compound  symmetry  case  theory  avg. 1NN radial relaxation around the defect (+ outward, − inward) [Å]  largest displacement of a host atom [Å]
hexagonal TaMo$_2$CrN$_4$  P-6m2, no. 187  neutral Ta vacancy (V$_{Ta}$), cell size N$_{atoms}$ = 32  PBEsol  0.042  0.111
rhombohedral ordered Sc$_{0.4}$In$_{0.2}$Al$_{0.4}$N  R3m, no. 160  neutral antisite Sc on the Al sublattice (Sc$_{Al}$) (site 2 of 2), cell size N$_{atoms}$ = 40  PBE  0.078  0.096
Ca2NBr  R-3m  neutral N vacancy, under +2.25% of biaxial strain in the (0001) plane (on the ordered crystal's own axes), 28-atom cell  PBEsol  0.173  0.178
monoclinic ordered Cd$_{0.8}$Zn$_{0.2}$Se$_{0.8}$Te$_{0.2}$  Cm, no. 8  neutral Se vacancy (V$_{Se}$) (site 4 of 4), cell size N$_{atoms}$ = 30  PBE  -0.160  0.748